{"compound": "In3AlAs4", "space_group": "P-43m", "system": "O on As's site, an ordered alloy", "method": "DD-RSH-CAM", "minimum O–Al interatomic distance in charge state +1 [Å]": 1.86, "magnitude of the O displacement from its lattice site for defect charge +1 [Å]": 0.14, "minimum O–Al interatomic distance in charge state -1 [Å]": 1.73, "magnitude of the O displacement from its lattice site for defect charge -1 [Å]": 0.81}
{"compound": "zinc-blende AlP", "system": "oxygen-for-phosphorus substitution (O_P)", "method": "HSE06", "minimum O–Al interatomic distance in charge state 0 [Å]": 1.92, "magnitude of the O displacement from its lattice site for defect charge 0 [Å]": 0.60, "minimum O–Al interatomic distance in charge state -1 [Å]": 1.85, "magnitude of the O displacement from its lattice site for defect charge -1 [Å]": 0.81}
{"compound": "alpha-AlF3", "space_group": "R-3c", "system": "oxygen in an interstitial position (O_i)", "method": "DD-RSH-CAM", "remark": "the guest may have taken a host atom's site", "minimum O–Al interatomic distance in charge state -2 [Å]": 1.66}
{"compound": "cubic AlSb", "system": "oxygen in an interstitial position (O_i)", "method": "r²SCAN+rVV10", "minimum O–Al interatomic distance in charge state -2 [Å]": 1.85}
{"compound": "CuAu-I Ga0.5Al0.5As", "system": "oxygen-for-arsenic substitution (O_As), alloy with ordered site occupancies", "method": "HSE06", "minimum O–Al interatomic distance in charge state +1 [Å]": 1.76, "magnitude of the O displacement from its lattice site for defect charge +1 [Å]": 0.67, "minimum O–Al interatomic distance in charge state -1 [Å]": 1.73, "magnitude of the O displacement from its lattice site for defect charge -1 [Å]": 1.08}
{"compound": "Al7BN8", "space_group": "Cm", "system": "oxygen in an interstitial position (O_i), alloy with ordered site occupancies", "method": "HSE06", "remark": "the guest may have taken a host atom's site", "minimum O–Al interatomic distance in charge state +2 [Å]": 1.77, "minimum O–Al interatomic distance in charge state +1 [Å]": 1.79, "minimum O–Al interatomic distance in charge state 0 [Å]": 1.80}